Calculated properties

tetragonal ThAsO4Cl in No. 129 by DFT-r2SCAN → E_f -2.46 eV/atom